Simulation summary

Task: estimate the PBEsol result for palladium atoms randomly occupying titanium lattice sites in titanium disilicide (space group #70) (2.9 defects per 100 lattice sites, i.e. 9% of the Ti sublattice).
Answer: typical Pd–Pd nearest-neighbor distance 4.48 Å, typical distance d(Pd–Ti) to the closest Ti atom 3.16 Å, typical distance d(Pd–Si) to the closest Si atom 2.54 Å, typical Ti–Ti nearest-neighbor distance 3.16 Å, typical distance d(Ti–Si) to the closest Si atom 2.53 Å and typical Si–Si nearest-neighbor distance 2.50 Å